HISS gives a (001) slab of clinopyroxene MnGeO3 (10.3-Å-thick slab) (remark: not the ground state) a largest spin moment on one atom of 4.480 μB.